* amorphous InGaZnO₄ generated with a cooling rate of 3 K/ps, Zn atom (bonded to 4 O; 3.57 Å from the defect) at an O vacancy (charge 0; the missing O was bonded to 2 In and 1 Zn; nearest metals Zn at 1.6 Å, In at 1.9 Å, In at 1.9 Å, Ga at 3.3 Å and Zn at 3.6 Å): LAK on r2SCAN geometries (remark: such values missed their lab check; a learned potential made the glass) ⁶⁷Zn quadrupole coupling constant (C_Q) -23.9 MHz